Computed values

Calculations on gaseous WCl5(thf) (name: pentachloro(tetrahydrofuran)tungsten) with ωB97X-D3(BJ) yield a largest Cl-W-O angle of 180 degrees.